Calculations on the Ca5Se4Te (0 0 1) surface (space group I4/m) (11.9 Å slab) with optB86b-vdW yield an ionization potential of 4.9 eV.

Calculations on ZnCuW2S8 (space group C2) with DFT-LDA (remark: doubtful: it includes the strain energy of another functional's geometry) yield an energy of mixing from ZnWS4 and CuWS4 in the C2/c structure of 7.527 meV/atom.

With GGA-PBEsol, we obtain for RhSn4 (space group I41/acd) a volume of 23 Å³/atom.

With HSE, we obtain for HgSn2S3 (space group I4/mmm) a density of states within about 0.4 eV of the Fermi level of 0.219 states/eV per atom.

Calculations on a neutral Se antisite on the S site (site 3 of 4) in TiZr2S4Se2 (space group Cm) (36-atom simulation cell, with respect to the elemental phases) with r²SCAN (remark: doubtful: it includes the strain energy of another functional's geometry) yield a formation energy of 0.4 eV.

Calculations on the (11-20) surface of WMoCrC3 (space group P3m1) (8.5 Å film) with GGA-PBEsol yield a surface energy of 3.8 J/m2.

With vdW-DF-C09, we obtain for Ir3Ni5 (space group Cmmm) a density of states within about 0.4 eV of the Fermi level of 1.553 states/eV per atom.

With GGA-PBEsol, we obtain for a Cd atom occupying an Al lattice site (site 1 of 5) in Al5InAsSb5 (space group P3m1) (on 1 of 20 sublattice sites) (remark: doubtful) a net spin moment of the cell of 0.331 μB and a largest spin moment on one atom of 0.037 μB.

Calculations on Au2YSi2 (space group I4/mmm) with r²SCAN yield a density of states within about 0.4 eV of the Fermi level of 0.236 states/eV per atom.

With HSE, we obtain for Pd substituting for Pt (next to 12 Pt) in Ru2Pt3 (space group R-3m) (1 in 21) (remark: doubtful: it includes the strain energy of another functional's geometry) a substitution energy of -0.1 eV.

Calculations on the SnTi2 (0 0 1) surface (space group Cmcm) (4.4 Å slab) with HSE (remark: doubtful: it includes the strain energy of another functional's geometry) yield a surface energy of 1.7 J/m2.

With vdW-DF-cx, we obtain for a Ge atom occupying an Al lattice site in TaAlPb2O6 (space group R-3) (on 1 of 4 sublattice sites) (remark: doubtful: the moment doesn't fit the electron count, so bands are partly filled on this k-mesh) a net spin moment of the cell of 0.777 μB and a largest spin moment on one atom of 0.098 μB.